Calculations on InGaAs2 (110) with an Ag overlayer with r2SCAN with HSE06 band edges (remark: this method failed a lab check: a barrier's change between two contacts on one III–V crystal; this method failed a lab check: a barrier's change between two nitrides or other such compounds on Si or Ge) yield an electron barrier of 0.16 eV and a hole barrier of 0.36 eV.
Calculations on a bilayer with WSe2 on top of WSi2N4 with HSE06 with r2SCAN's spin-orbit shift yield a theoretical lower sheet's gap of 2.730 eV and a theoretical upper sheet's gap of 1.720 eV.
Calculations on the body-centered tetragonal In (101)/cubic SrTiO3 (100) interface with r2SCAN+rVV10 yield a shortest distance across of 2.34 Å and an interface dipole of 2.34 eV.
With r2SCAN+rVV10, we obtain for the tetragonal BaTiO3 (100)/cubic RbCl (100) interface a work of separation of 0.47 J/m², a shortest distance across of 2.54 Å and an interface dipole of 0.99 eV.